Simulation summary

- orthorhombic La3Ag4Ga4 in #71: r2SCAN meta-GGA R(450 nm) 43 %, R(550 nm) 50 %, R(633 nm) 50 %, R(650 nm) 50 %